DFT (PBEsol) gives tetragonal Y₂NBi(100) [P4/nmm, No. 129] (9.0 Å film) an electron affinity of 3.0 eV.

DFT (PBEsol) predicts that Zr8Pd5Pt3Sn2Ge2Si4 [Cm] has a theoretical band gap of 0.7 eV.

DFT-LDA gives an atomically thin sheet of monoclinic MgSn₃O₄ [C2/m, No. 12] (2 layers) an ionization potential of 4.7 eV.

DFT (r2SCAN) predicts that V_P× (site 2 of 2) in orthorhombic CaPtP [Pmc2₁, No. 26] (24-atom cell, from the pure elements) (remark: doubtful) has a defect formation energy of 3.2 eV.

optB88-vdW predicts that monoclinic TaSi₂C₃ [Cm, No. 8] has a density of states within about 0.4 eV of the Fermi level of 0.272 states/eV per atom.

DFT (PBEsol) gives triclinic InGa₅PAs₅ [P1, No. 1] a hole mass (harmonic mean over directions) of 0.072 m_e and an energy of mixing from Ga6PAs5 and In6PAs5 in the Cm structure of 12.84 meV/atom.

MACE-MPA-0 (machine-learned potential) gives tetragonal MgMn₂Rh₃ [P4/mmm, No. 123] a shear modulus (Hill average) of 73.25 GPa, a Young's modulus (Hill average) of 189.6 GPa, an elastic constant C11 of 228.9 GPa, an elastic constant C12 of 113.8 GPa, an elastic constant C13 of 120.2 GPa and an elastic constant C33 of 217.4 GPa.

PET-OMat-S (machine-learned potential) predicts that orthorhombic CdHg₄STe₄ [Imm2, No. 44] has a lowest optical phonon at the zone centre (negative if imaginary) of 20.34 cm⁻¹.

SG4 gives monoclinic Ca₂Zr₃O₈ [C2/m, No. 12] a mean electron mass of 1.08 electron masses.

DFT (r2SCAN) predicts that IrRh5Al8 [P2/m] has a density of states within about 0.4 eV of the Fermi level of 0.404 states/eV per atom and an energy of mixing from Ir3Al4 and Rh3Al4 in the R-3m structure of 9.856 meV/atom.

DFT (PBEsol) gives V_Te× in rhombohedral AgNiTe₂ [R-3m, No. 166] (28-atom cell) a density of states within about 0.4 eV of the Fermi level of 0.529 states/eV per atom.

DFT (r2SCAN) gives V_Lu× (site 4 of 4) in rhombohedral Ca₃Lu₄O₉ [R3, No. 146] (32-atom cell) a mean outward shift of the defect site's first shell of neighbours of 0.152 Å and a largest shift of a host atom of 0.451 Å.

DFT-LDA gives C substituting for O in SrCu7O12 [Im-3] (1 in 24) (remark: doubtful: it includes the strain energy of another functional's geometry) a substitution energy of 3.4 eV.

PET-OMat-S (machine-learned potential) gives tetragonal Pt₄Sn(100) [I4/m, No. 87] (9.4 Å film) a surface energy of 1.3 J/m².

DFT (r2SCAN) gives Cd_Ga (site 1 of 2) in rhombohedral Ag₂Ga₃Al₆ [R-3m, No. 166] (1 in 12) a density of states within about 0.4 eV of the Fermi level of 0.332 states/eV per atom.

r²SCAN+rVV10 gives the (001) surface of Y6Rh5Ga [Immm] (7.2 Å film) a work function of 3.6 eV.

mBEEF gives C_S (site 4 of 5) in 15R-zinc sulphide [R3m, No. 160] (5% C) a theoretical widest gap near the Fermi level of 2.731 eV and a theoretical gap between filled and empty levels of 0.000 eV. In the lab, undoped ZnS (phase not stated) shows a band gap of 3.54 eV (300 K, direct).

r²SCAN+rVV10 gives rhombohedral CsPbAs [R3m, No. 160] a hole mass (harmonic mean over directions) of 0.377 m_e.

DFT (PBEsol) gives I_S (site 2 of 3) in trigonal Mg₂Cd₂S₃Se [P3m1, No. 156] (1 in 12) a substitution energy of 1.9 eV.

DFT (r2SCAN) gives Pb substituting for Ge in GeCu2O4 [C2/c] (1 in 4) a substitution energy of 2.8 eV.

DFT (r2SCAN) predicts that a (100) film of YZnGa3 (about 8 Å thick, with Al for the outermost Ga) has a work function of 4.3 eV.

DFT (r2SCAN) predicts that the (001) surface of Ta11Ru [Immm] (20.6 Å film) has a surface energy of 2.7 J/m².

AM05 predicts that a neutral Ta vacancy in Zr3Ta2Ge3 [P63/mcm] (32-atom cell, from the pure elements) (remark: doubtful: it includes the strain energy of another functional's geometry) has a defect formation energy of 2.2 eV.

hybrid DFT (HSE06) gives the (001) surface of ZrGa2Al3 [C2/c] (3.9 Å film) a density of states within about 0.2 eV of the Fermi level of 0.337 states/eV per atom.